Calculated properties

When a vacancy of O at the head-to-tail 90° domain wall on (011) in polar orthorhombic (Pca21) Hf0.5Zr0.5O2 (a twin that exchanges b and c, by the operation (a,c,b), cations ordered in planes that alternate along a, charge 0, defect at (0.25, 0.75, 0.75) of the non-polar parent's cell, 3-fold O site, one defect per 75 Å² of wall, wall moving with oxygen staying in its cation tetrahedron) is calculated with r²SCAN on r²SCAN+rVV10 geometries (remark: not checked against measurements), the domain-wall motion barrier without the defect, for the same wall area is 0.054 eV.

When a surface Si atom (bonded to Cl and 2 Si, and to B of the adsorbate; 1.9 Å below the adsorbate-free surface's top heavy atom) beside reacted BH3 (inserted into a surface Si-Si bond) on Cl-covered Si(100)-p(2×1) with all dimers doubly occupied (one Cl per dimer Si) (coverage 0.85 per nm²) is calculated with PBEsol ΔSCF on r²SCAN+rVV10 geometries (remark: its lab check passed, but had no case like this; other products may be lower), the BE(Si 2p3/2) relative to E_vac of the surface prior to adsorption (single-line experimental calibration) is 105.50 eV and the silicon 2p3/2 core-electron binding energy shift (ΔCEBE) from the same level in the substrate is 0.50 eV.

We ran optB88-vdW//rev-vdW-DF2 on chlorine transfer to the surface (SiH₃Cl* → SiH₃* + Cl*) on tetragonal WSi₂(112) with Si termination and an initial Cl adatom density of 8.0 nm⁻² (1.24 nm² cell) (remark: the same calculation in rev-vdW-DF2 missed its lab check on clean surfaces' barriers; the surface itself rearranges; the layer has a lower arrangement that the search missed; may include a further rebuilding of the surface) and found that its activation energy from the adsorbed reactant is 2.21 eV.

When the (Mg_Hf + Ti_Hf) complex in ordered Hf₀.₅Zr₀.₅O₂ in Pc, monoclinic (polar orthorhombic phase, Hf and Zr in alternate (001) planes, charge 0) is calculated with DFT-r2SCAN, the Bader partial charge q on one oxygen atom lying 3.0 Å from the defect center is -1.35 e, the Bader partial charge q on one oxygen atom lying 3.1 Å from the defect center is -1.31 e, the Bader charge of one O atom 3.2 Å from the defect center (lower value of the 2 types at that distance) is -1.31 e, the Bader charge on a single O atom at 3.2 Å from the defect centre, the higher of 2 distinct values there is -0.78 e, the Bader partial charge q on one oxygen atom lying 3.6 Å from the defect center is -1.23 e and the Bader partial charge q on one oxygen atom lying 3.8 Å from the defect center is -1.35 e.

We ran LAK on r²SCAN geometries on an O atom (bonded to 3 In; 3.10 Å from the defect) at an O vacancy holding one H (charge -1; as H on metal; the missing O was bonded to 3 In and 1 Ga; nearest metals Ga at 1.8 Å, In at 2.2 Å, In at 2.4 Å, In at 2.7 Å and Ga at 2.8 Å) in amorphous In-Ga oxide (In:Ga = 1:2) (remark: such values missed their lab check; a learned potential made the glass; metals trap two of the electrons, and in HSE06 such forms are almost never as stable as charge +1; includes a lasting rearrangement of the glass) and found that its C_Q(¹⁷O) is 5.15 MHz.

We ran r²SCAN+rVV10//rev-vdW-DF2 on the reaction CHCHNH2* → CHCHNH* + H* on Al-terminated NiAl(100) (remark: the same calculation in rev-vdW-DF2 missed its lab check) and found that its activation energy from the adsorbed reactant is 1.30 eV.

We ran HISS on O_i point defect near the interface of a-Al₂O₃ on a-InGa₃Zn₂O₈ (0.2 Å into the amorphous InGa3Zn2O8 from interface 1, bonded to 1 O at charge +2, bonded to 2 Ga + 2 Zn at charge -2) (remark: one site in one model; the defect moves or rebonds away from this site; its depth differs with its charge; the same calculation in HSE06 missed its lab check) and found that its U_eff (q = -1) is -0.65 eV.

We ran r²SCAN+rVV10 on the band of the O-H stretch of hydrogen-bonded OH bonded to Hf and Si (one mode per cell) at the reacting site after the step O-HfI3* + H → O-HfI2* + HI (earlier: HfI4 binds at O-H and loses I as HI) on α-cristobalite SiO2(101) with 4.9 single silanols per nm² (1.6 nm² cell) (remark: such values missed their lab check in r2SCAN+rVV10; the product may have lower forms; rough for a hydrogen-bonded group) and found that its anharmonic frequency (Morse estimate) is 3325 cm-1.

When diffusion of the interstitial O along the coincidence interface of Al3Sc(111) with Ti(0001) (matched at 1:4 surface cells, rotated by 0°, Ti strained by -1.6% and -1.6%) is calculated with RPBE (remark: the same calculation in r2SCAN missed its lab check; an idealized interface; the defect probably lies lower away from the interface), the migration barrier along [101̄] is 1.02 eV, the migration barrier along [1̄21̄] is 1.02 eV, the lowest activation energy for migration along the boundary minus that in the bulk is 0.50 eV and the migration barrier in the easiest direction minus the bulk's, plus the segregation energy is -0.92 eV.

We ran harmonic transition-state theory on optB88-vdW//rev-vdW-DF2 on the reaction Al(N(CH3)2)(CH3O)* → Al(N(CH3)2)* + CH3O* on Al-terminated D023-ZrAl3(110) (remark: the same calculation in rev-vdW-DF2 missed its lab check on barriers) and found that its log10(kf/s⁻¹) at 200 °C is 4.9, its log10(kf/s⁻¹) at 300 °C is 6.4, its log10(kf/s⁻¹) at 400 °C is 7.4 and its log10(k_rev/s⁻¹) at 300 °C, per site at unit coverages is 8.0.

When H elimination from the amidinate complex Ir(Me-amd)(CO)₂* to Ir(CH₃NC(CH₃)NCH₂)(CO)₂* + H* on the B-covered (23.6 per nm²) (111) face of iridium (1.61 nm² cell, Me-amd: N,N'-dimethylacetamidinate) is calculated with harmonic transition-state theory on rev-vdW-DF2 (remark: this method missed its lab check on clean surfaces' barriers; the surface itself rearranges; the layer rearranges into a higher form than its reference, and a lower one may exist; the search may have missed a lower arrangement of the layer; the barrier may be too low, as DFT didn't follow the whole path), the log10(kf/s⁻¹) at 200 °C is 3.6, the log10(kf/s⁻¹) at 300 °C is 5.0, the log10(kf/s⁻¹) at 400 °C is 6.1, the log10(k_rev/s⁻¹) at 300 °C, per site at unit coverages is -13.9 and the log10 of the reactive sticking probability at 300 °C is 0.0.

When the Ti monomer at an A step (square microfacet) on Ag(111) is calculated with transition-state theory on PBEsol with r²SCAN+rVV10's prefactor (remark: the same calculation in r2SCAN+rVV10 missed its lab check on barriers; the adatom is metastable, as it's lower once it enters or rearranges the surface; only a scale, as the barrier is under 3 kT), the single-path rate of terrace migration by hopping at 25 °C is 1.3e+12 s⁻¹, the single-path rate of terrace migration by hopping at 100 °C is 1.3e+12 s⁻¹, the single-path rate of terrace migration by hopping at 250 °C is 1.5e+12 s⁻¹ and the single-path rate of terrace migration by hopping at 400 °C is 1.5e+12 s⁻¹.